{"compound": "NiSi2P3", "space_group": "Imm2", "system": "(031) surface, no spin", "method": "r²SCAN", "surface energy [J/m2]": 0.96}
{"compound": "Sn3SrSe4", "space_group": "R-3m, No. 166", "method": "G0W0 from r2SCAN", "calculated band gap by G0W0 [eV]": 0.62}
{"compound": "ordered InAs0.75P0.25", "space_group": "Pmm2, No. 25", "method": "HSE", "calculated least direct gap [eV]": 0.64}
{"compound": "B2 GaRu", "space_group": "Pm-3m, No. 221", "system": "(110) surface", "method": "r²SCAN", "work function [eV]": 4.73}